DFT results

Q: What does r2SCAN give for the (010) surface of Ba2CuGeSi2 (Fmmm)?
A: The surface energy is 0.9 J/m².

Task: estimate the r2SCAN result for orthorhombic BaMg2S3 (Immm, #71).
Answer: bulk modulus 58 GPa

Q: What does HSE06 give for CrAsO4 (Pnma)?
A: The free path beyond which half of the heat is carried at 300 K by the Boltzmann equation in HSE06 is 72.3 nm and the share of the heat-carrying phonons' scattering that is by four-phonon collisions at 300 K by the Boltzmann equation in HSE06 is 3.1 %.

Task: estimate the r2SCAN result for monoclinic Ti5Sn2 (C2/m, #12).
Answer: bulk modulus 113 GPa

Task: estimate the strained cells' stresses (r2SCAN+rVV10) result for HfSnS3 (Pnma).
Answer: longitudinal modulus, as AMSET was given it 61 GPa

Q: What does r2SCAN give for monoclinic MnNi3Ge2 (P2_1/m, #11)?
A: The net moment is 0.0 μB per atom.

Measurements on LiTaO3 (R3c) find a smallest direct gap of 4.9 eV (298 K), a band gap of 4.7 eV and a density of 7.45 g/cm³ (single crystal, trigonal 3m).
Task: estimate the PBE0 result for ferroelectric lithium metatantalate.
Answer: calculated least direct gap 6.21 eV, calculated band gap with spin-orbit coupling 6.07 eV, density 7.46 g/cm³ and energy above competing phases -38 meV/atom

Task: estimate the r2SCAN result for monoclinic NiPtGe2 (P2_1/m, #11).
Answer: shear modulus 65 GPa and Young's modulus 172 GPa

Q: What does r2SCAN+rVV10 give for Mo3Se3Br (R-3) (remark: the magnetic order is undecided)?
A: The largest atomic moment is 0.16 μB, the magnetisation is 0.07 T, the size of the spin polarisation at Fermi level is 8 % and the lead of parallel spins over the best other order is 0.0 meV per magnetic atom.

Task: estimate the r2SCAN+rVV10 result for a (0001)-oriented surface of 1T-iron dichloride.
Answer: surface energy 0.1 J/m²

Task: estimate the r2SCAN result for tetragonal MgZn4Se5 (I-4, #82) (temperature: 300, grain: 20).
Answer: lattice thermal conductivity along c at 300 K by the Boltzmann equation in r2SCAN 12.21 W/(m K)

Q: What does Meep, on r2SCAN give for rhombohedral YU2Ni9 (R-3m, #166)?
A: The wire-grid extinction ratio at 193 nm is 14.5 dB and the wire-grid transmittance at 193 nm is 29 %.

Task: estimate the r2SCAN+rVV10 result for GaAlTe2 (P-6m2).
Answer: volume 31 Å³ per atom

Q: What does HSE06 give for PbBiVO5 (P-1)?
A: The calculated least direct gap is 4.16 eV, the density is 6.69 g/cm³ and the energy above competing phases is -13 meV/atom.

Q: What does r2SCAN+U give for monoclinic Y2MnFeO6 (P2_1/c, #14) (remark: without LO-TO splitting)?
A: The top optical phonon is 638 cm⁻¹.

Task: estimate the r2SCAN+rVV10 result for HfSnO4 (P2/c).
Answer: density 8.34 g/cm³, energy above competing phases 33 meV/atom and cohesive energy 6.47 eV/atom